DFT results

r²SCAN+rVV10//rev-vdW-DF2 predicts that the elementary step MoO(HCl)NCl₂* → MoONCl₂* + HCl* on the Mo/N termination of β-Mo₂N(001) (remark: this method puts whole depositions too far uphill) has a reaction energy (each species adsorbed separately) of -0.31 eV. optB88-vdW//rev-vdW-DF2 gives the reaction W(N(CH3)2)2* → W(N(CH3)2)* + N(CH3)2* on W(110) (remark: this method puts whole depositions too far uphill) a reaction energy (each species adsorbed separately) of 0.90 eV. optB88-vdW//rev-vdW-DF2 predicts that the reaction SiCl2F* → SiClF* + Cl* on Ru/Si-terminated CsCl-type RuSi(110) (remark: not checked against measurements) has a reaction energy (each species adsorbed separately) of 0.49 eV. RPBE//rev-vdW-DF2 predicts that OC(O)CC(O)CF₂O(a) → CF₂C(O)CC(O)O(a) + O(a) on the Cu(111) facet (remark: not checked against measurements) has a reaction energy (each species adsorbed separately) of 0.99 eV. r²SCAN+rVV10//rev-vdW-DF2 predicts that the reaction cyclo[CH(Si)CHCHCHCH]* → (Cp)* + Si* on Si-terminated hexagonal MoSi2(10-11) (remark: not checked against measurements) has a reaction energy (each species adsorbed separately) of 0.67 eV. rev-vdW-DF2 gives the dissociation of adsorbed SiHN(C(CH₃)(NCH(CH₃)₂))(CH(CH₃)₂) into adsorbed iPr-amd and adsorbed SiH on Ni/Si-terminated NiSi(111) (iPr-amd: N,N'-diisopropylacetamidinate) (remark: not checked against measurements; the surface itself rearranges) a reaction energy (each species adsorbed separately) of -0.76 eV. rev-vdW-DF2//r²SCAN+rVV10 predicts that the reaction Ru(EtCp)2 → Ru(EtCp)* + EtCp* (Ru(EtCp)2 = bis(ethylcyclopentadienyl)ruthenium) at a full inhibitor layer of butanethiol (bound by BuSH → C4H9S* + ½ H2; 5.9 per nm²), less one molecule per cell, on pristine Mo(110) (1.54 nm² cell) (remark: not checked against measurements; a product has no bond to the surface, and might desorb; the inhibitors move aside, over an unknown barrier) has a reaction energy (from the separated reactants to the adsorbed products) of 0.81 eV. RPBE//rev-vdW-DF2 gives the reaction CH3* → CH2* + H* on Si-terminated ZrSi2(021) (axes c < a < b) (remark: not checked against measurements) a reaction energy (each species adsorbed separately) of 0.39 eV. rev-vdW-DF2 gives the surface reaction Si₂Cl₆* → SiCl₂SiCl₃* + Cl* on the Ni-terminated δ-Ni₂Si(100) surface (axes b < a < c) (remark: not checked against measurements; a pose with a barely broken bond is lower) a reaction energy (each species adsorbed separately) of -1.62 eV. HSE06-D3(BJ)//r²SCAN+rVV10 gives the reaction O-H* + Ru(EtCp)2 → O-Ru(EtCp)* + EtCpH (Ru(EtCp)2 = bis(ethylcyclopentadienyl)ruthenium) at a full inhibitor layer of trimethoxy(propyl)silane (bound by Si(nPr)(OMe)3 + H* → SiC5H13O2* + CH4O; 2.0 per nm²), less one molecule per cell, on amorphous WO₃ slab with a surface OH density of 4.1 per nm², modeling the native oxide on tungsten (1.46 nm² cell) (remark: not checked against measurements; one patch of a glass that a learned potential made) a reaction energy (from the separated reactants to the adsorbed products) of -0.05 eV and a reaction energy (from the separated reactants to the separated products) of 0.89 eV. optB88-vdW//r²SCAN+rVV10 predicts that the reaction SiH3Me → SiH2Me* + H* (opening one of the surface's Si-Si bonds; SiH3Me = methylsilane) on Si(100)-(2×1), with one H on each dimer atom (1.18 nm² cell) (remark: not checked against measurements) has a reaction energy (from the separated reactants to the adsorbed products) of -0.36 eV. rev-vdW-DF2//r²SCAN+rVV10 gives the reaction Mo(cht)(CO)3 → Mo(cht)(CO)2* + CO (Mo(cht)(CO)3 = tricarbonyl(cycloheptatriene)molybdenum) on AlN(0001) with three NH₂ and one NH₃ per four surface Al atoms (1.00 nm² cell) (remark: not checked against measurements; the polar slab has an unscreened field) a reaction energy (from the separated reactants to the adsorbed products) of 0.77 eV, a reaction energy (from the separated reactants to the separated products) of 0.96 eV and a desorption energy of the gaseous product of 0.19 eV.